Computed values

SiH(NMe2)3 adsorbed on α-quartz SiO2(0001) with 9.7 geminal silanols per nm², coverage 0.70 per nm², intact / r2SCAN+rVV10 / net Bader charge on the adsorbate 0.10 e / vacuum level shift on adsorption -0.51 eV
MeOH adsorbed on amorphous Al2O3 with 7.2 OH per nm², coverage 0.90 per nm², intact / r2SCAN+rVV10 (remark: one small patch, and a learned potential made the glass; the surface is metastable, as it has a lower form) / net Bader charge on the adsorbate 0.00 e / vacuum level shift on adsorption -0.65 eV
CF4 on the TiN(111) surface passivated by 1 ML of oxygen in the next nitrogen lattice sites, a third of it O-H groups and the rest bare O, coverage 1.08 per nm², intact / r2SCAN+rVV10 (remark: an idealized termination) / net Bader charge on the adsorbate -0.02 e / work function change on adsorption 0.02 eV
SiMe4 adsorbed on fluorinated β-Ga2O3(010), with 2.9 terminal F and 8.7 bridging F per nm², coverage 0.73 per nm², intact / r2SCAN+rVV10 (remark: the surface is metastable, as it has a lower form; a bond of the surface opens) / net Bader charge on the adsorbate 0.31 e / vacuum level shift on adsorption -0.94 eV
O2 adsorbed on Ru(0001) precovered with 1.3 dmbd per nm², 1.59 nm² cell, dmbd: 2,3-dimethylbutadiene / rev-vdW-DF2 (remark: an adsorbed state may be short-lived) / net Bader charge on the adsorbate -0.87 e / work function change on adsorption 0.18 eV / highest harmonic wavenumber of the adsorbate 611 cm-1
YCp3 adsorbed on bare Cu(111), coverage 1.14 per nm², intact / r2SCAN+rVV10 / net Bader charge on the adsorbate 0.07 e / work function change on adsorption -1.49 eV
Si2Cl6 on Ge(100)-(2×1) with each dimer atom capped by a single Cl, coverage 0.78 per nm², intact / r2SCAN+rVV10 / net Bader charge on the adsorbate 0.00 e / vacuum level shift on adsorption 0.04 eV
N2 on Ir(111) bearing a (2×2) quarter layer of O at fcc sites, coverage 0.98 per nm², intact / r2SCAN+rVV10 / net Bader charge on the adsorbate -0.13 e / work function change on adsorption -0.06 eV
adsorbed GeH4 on amorphous HfO2 at an OH coverage of 6.7 groups per nm², coverage 0.84 per nm², intact / r2SCAN+rVV10 (remark: one small patch, and a learned potential made the glass) / net Bader charge on the adsorbate 0.01 e / vacuum level shift on adsorption -0.03 eV
HCOOH adsorbed on Rh(111) precovered with 3.0 CH2CHCH2 per nm², 1.01 nm² cell / rev-vdW-DF2 / net Bader charge on the adsorbate -0.09 e / work function change on adsorption -0.25 eV / highest harmonic wavenumber of the adsorbate 2960 cm-1
CH3O on the Ni/Si-terminated NiSi(010) surface (b < a < c setting) / rev-vdW-DF2 / net Bader charge on the adsorbate -0.82 e / work function change on adsorption (one adsorbate per 1.16 nm²) -0.31 eV / highest harmonic wavenumber of the adsorbate 3022 cm-1
CH3CH2CH2 on Al-terminated RuAl(100) / rev-vdW-DF2 / net Bader charge on the adsorbate -0.81 e / work function change on adsorption (one adsorbate per 1.07 nm²) 0.27 eV / highest harmonic wavenumber of the adsorbate 2995 cm-1
C2H6 adsorbed on the clean, buckled-dimer Si(100)-p(2×2) surface, coverage 0.85 per nm², intact / r2SCAN+rVV10 / net Bader charge on the adsorbate -0.02 e / vacuum level shift on adsorption -0.16 eV
MoH(NH2)Cp2 adsorbed on Mo/N-terminated β-Mo2N(001) / rev-vdW-DF2 (remark: some starts fell apart, so it may be short-lived) / net Bader charge on the adsorbate -1.15 e / work function change on adsorption (one adsorbate per 1.62 nm²) -0.64 eV / highest harmonic wavenumber of the adsorbate 3429 cm-1
SiF(CH3)2 adsorbed on Mo(110) / rev-vdW-DF2 / net Bader charge on the adsorbate -0.40 e / work function change on adsorption (one adsorbate per 1.12 nm²) -0.46 eV / highest harmonic wavenumber of the adsorbate 3034 cm-1
SiMe3(NMe2) adsorbed on bare rutile SnO2(110), coverage 0.78 per nm², intact / r2SCAN+rVV10 (remark: at best metastable, as a reacted form is lower in r2SCAN+rVV10) / net Bader charge on the adsorbate 0.23 e / vacuum level shift on adsorption -1.34 eV
Si2Cl6 adsorbed on β-Si3N4(0001) with 6.0 OH and 6.0 NH per nm², coverage 0.67 per nm², intact / r2SCAN+rVV10 (remark: partly dissociated, with a bond stretched by over 18%; the surface is metastable, as it has a lower form; a bond of the surface opens) / net Bader charge on the adsorbate 0.06 e / vacuum level shift on adsorption 0.33 eV
SiMe3(NMe2) adsorbed on a free monolayer of WSe2, coverage 0.66 per nm², intact / r2SCAN+rVV10 / net Bader charge on the adsorbate -0.01 e / vacuum level shift on adsorption -0.18 eV
CH2CH on a ScSi(010) surface terminated by both Sc and Si atoms (indexed with c < a < b) / rev-vdW-DF2 / net Bader charge on the adsorbate -0.78 e / work function change on adsorption (one adsorbate per 1.16 nm²) 0.20 eV / highest harmonic wavenumber of the adsorbate 3002 cm-1
C2* on W(110) / rev-vdW-DF2 / net Bader charge on the adsorbate -1.57 e / work function change on adsorption (one adsorbate per 1.14 nm²) 0.09 eV / highest harmonic wavenumber of the adsorbate 1338 cm-1
Ta(CH3)3 on Si-terminated TaSi2(10-12) / rev-vdW-DF2 (remark: the surface itself rearranges) / net Bader charge on the adsorbate 0.04 e / work function change on adsorption (one adsorbate per 1.53 nm²) -0.34 eV / highest harmonic wavenumber of the adsorbate 3000 cm-1